DFT results

HSE06-D3(BJ)//r2SCAN+rVV10 gives a full inhibitor layer of (dimethylamino)trimethylsilane (bound by SiMe3(NMe2) + H* → SiC3H9* + C2H7N) on (101) face of α-cristobalite (SiO₂) bearing 4.9 single silanol groups per square nanometer (in-plane cell area 1.63 nm², areal density of 2.5 molecules/nm²) (remark: r2SCAN+rVV10 missed its lab check on layers' densities and losses) a mean energy of reaction per molecule of -1.06 eV and a re-adsorption reaction energy of the least strongly bound molecule of -1.02 eV.
ωB97M-V//r2SCAN+rVV10 predicts that a full inhibitor layer of methanethiol (bound by MeSH + NH2* → CH3S* + NH3) on amorphous Si3N4 with 4.3 NH2 and 4.3 NH per nm² (1.16 nm² cell, 3.4 molecules per nm²) (remark: r2SCAN+rVV10 missed its lab check on layers' densities and losses; one patch of a glass that a learned potential made; the slab has a lower form; this layer may not form) has a mean energy of reaction per molecule of -0.10 eV and a re-adsorption reaction energy of the least strongly bound molecule of 0.01 eV.
RPBE//r2SCAN+rVV10 gives a full inhibitor layer of trimethoxy(propyl)silane (bound by Si(nPr)(OMe)3 → SiC5H13O2* + CH2O* + ½ H2) on bare (110) face of molybdenum (in-plane cell area 1.54 nm², areal density of 2.0 molecules/nm²) (remark: r2SCAN+rVV10 missed its lab check on layers' densities and losses; the first product reacted further) a mean energy of reaction per molecule of 0.36 eV and a re-adsorption reaction energy of the least strongly bound molecule of 0.80 eV.
ωB97M-V//r2SCAN+rVV10 predicts that a full inhibitor layer of pinacolborane (bound by HBpin + H* → BC6H12O2* + H2) on a-HfO₂ with an OH site density of 6.7 sites/nm² (in-plane cell area 1.19 nm², areal density of 3.3 molecules/nm²) (remark: r2SCAN+rVV10 missed its lab check on layers' densities and losses; one patch of a glass that a learned potential made; sensitive to the site; the full layer is bonded otherwise than a lone molecule) has a mean energy of reaction per molecule of -1.58 eV and a re-adsorption reaction energy of the least strongly bound molecule of -1.25 eV.
rev-vdW-DF2//r2SCAN+rVV10 gives a full inhibitor layer of (tert-butyl)(dimethylamino)dimethylsilane (bound by SiMe2(tBu)(NMe2) + H* → SiC6H15* + C2H7N) on a-Al₂O₃ with an OH site density of 7.2 sites/nm² (in-plane cell area 1.11 nm², areal density of 1.8 molecules/nm²) (remark: r2SCAN+rVV10 missed its lab check on layers' densities and losses; one patch of a glass that a learned potential made; the slab has a lower form; this layer may not form) a mean energy of reaction per molecule of -1.14 eV and a re-adsorption reaction energy of the least strongly bound molecule of -1.10 eV.
rev-vdW-DF2//r2SCAN+rVV10 gives a full inhibitor layer of 1,2,4-triazole (bound by triazole → C2H3N3*) on bare W(110) (1.48 nm² cell, 2.7 molecules per nm²) (remark: r2SCAN+rVV10 missed its lab check on layers' densities and losses; sensitive to the site) a mean energy of reaction per molecule of -4.52 eV and a re-adsorption reaction energy of the least strongly bound molecule of -4.18 eV.
r2SCAN+rVV10 predicts that a full inhibitor layer of trimethylamine (bound by NMe3 → C3H8N* + ½ H2) on bare TiN(100) (1.78 nm² cell, 2.8 molecules per nm²) (remark: this method missed its lab check on layers' densities and losses; its electronic state is in doubt; this layer may not form) has a mean energy of reaction per molecule of -0.46 eV and a re-adsorption reaction energy of the least strongly bound molecule of -0.36 eV.
RPBE//r2SCAN+rVV10 predicts that a full inhibitor layer of hexafluoroacetylacetone (enol) (bound by Hhfac → C5HO2F6* + ½ H2) on bare (0001) face of ruthenium (in-plane cell area 1.57 nm², areal density of 2.5 molecules/nm²) (remark: r2SCAN+rVV10 missed its lab check on layers' densities and losses) has a mean energy of reaction per molecule of 0.68 eV and a re-adsorption reaction energy of the least strongly bound molecule of 1.00 eV.
r2SCAN+rVV10 predicts that a full inhibitor layer of trichloro(propyl)silane (bound by Si(nPr)Cl3 → SiC3H7Cl2* + Cl*) on bare (111) face of copper (in-plane cell area 1.48 nm², areal density of 2.0 molecules/nm²) (remark: this method missed its lab check on layers' densities and losses) has a mean energy of reaction per molecule of -1.61 eV and a re-adsorption reaction energy of the least strongly bound molecule of -1.65 eV.